Calculated properties

| crystal | symmetry | case | theory | remark | result | lab value |
|---|---|---|---|---|---|---|
| ZrSc3O | P4/mmm | - | r2SCAN+rVV10 | - | rigidity modulus 38 GPa; E 99 GPa | - |
| Al72La23Sr | P-6m2 | - | r²SCAN | - | volume 22.5 Å3/atom | - |
| ScBiO4 | P2/c | - | r²SCAN | no self-trapped carrier was found | self-trapping energy of the electron polaron 0.00 eV; self-trapping energy EST of an electron polaron on a metal or metalloid atom 0.00 eV | - |
| In3Au2Sc3 | P-62m | - | r²SCAN | - | ΔHf -0.71 eV per atom | - |
| wurtzite cadmium monosulfide | - | - | r²SCAN | - | theoretical density 4.72 g/cc; ΔE vs. competing phases -416 meV atom⁻¹; E_coh 2.82 eV per atom | density 4.82 g/cm³ (greenockite, hexagonal), cohesive energy 2.84 eV per atom (heats of formation) |
| InZnSiAs3 | Cm | - | HSE06 | - | calculated band gap Eg 0.73 eV | - |
| PdTlF6 | P-1 | - | r2SCAN+rVV10 | - | theoretical density 6.47 g/cc; ΔE vs. competing phases 58 meV atom⁻¹; E_coh 3.24 eV per atom | - |
| UNbC2 | R-3m | neutral C vacancy | r²SCAN | - | change in net spin moment caused by a single vacancy 1.27 μ_B | - |
| Hf2CaP3 | P63/mmc | - | r²SCAN | - | rigidity modulus 71 GPa; E 173 GPa | - |
| AlIn3N4 | Cm | - | HSE06 | - | ΔHf -0.26 eV per atom | - |
| lithium metatantalate(011) surface | Pnma | - | r²SCAN | - | surface energy γ 0.75 J m⁻² | - |
| GaSrGeH | P3m1 | - | r2SCAN+rVV10 | - | volume 18.9 Å3/atom | - |
| CuDyOSe | P4/nmm | - | HSE06 | 4f levels left out | calculated band gap Eg 2.38 eV | - |
| Zn5SeS4 | I-4m2 | - | HSE06 | - | calculated Eg (direct) 3.05 eV | - |
| Y2AsO | R-3m | - | r2SCAN+rVV10 | - | bulk modulus K 109 GPa | - |
| half-Heusler BiCoHf(110) surface | - | - | r²SCAN | on (110), next to Co and Hf | adsorption energy ΔE_ads of NH3 dissociated into neighboring fragments, calculated with r2SCAN -1.95 eV | - |